Computed values

## In1 Li1 O2 (No. 12)
DFT-r2SCAN results
atomic volume: 10.9 Å³ per atom

## C4 V1 W3 (No. 186)
DFT-PBEsol results
atomic volume: 9.9 Å³ per atom

## Li4CdSi2Te3Se4 (C2)
r²SCAN+rVV10 results
atomic volume: 25.8 Å³ per atom

## Cd1 Mn1 Ni2 Sb2 (No. 122)
DFT-r2SCAN results
atomic volume: 18.3 Å³ per atom

## Hf8Cd8O (Pmm2), no spin
DFT-r2SCAN results
atomic volume: 21.0 Å³ per atom

## Ti2C (R-3m)
DFT-r2SCAN results
atomic volume: 13.2 Å³ per atom

## B1 S2 Sr1 (No. 12)
DFT-r2SCAN results
atomic volume: 22.9 Å³ per atom

## Mo1 O4 Ta1 (No. 13)
DFT-HSE06 results
atomic volume: 11.7 Å³ per atom